Simulation summary

| Formula | Symmetry | Case | Method | Remark | Result |
|---|---|---|---|---|---|
| NbO | R-3m | - | PBEsol | - | lowest optical phonon at the zone centre (negative if imaginary) 252.8 cm⁻¹ |
| CsBi2F7 | Cmmm | +1.5% uniaxial strain along [001] | r2SCAN | - | energy relative to the unstrained cell 1.742 meV/atom; uniaxial stress, positive in tension 1.903 GPa |
| RbVCl3 | P6_3/mmc | - | WC | not the ground state; doubtful: it includes the strain energy of another functional's geometry | formation energy -1.56 eV per atom |
| TaGe | P213 | - | vdW-DF-cx | - | volume 16.7 Å³ per atom |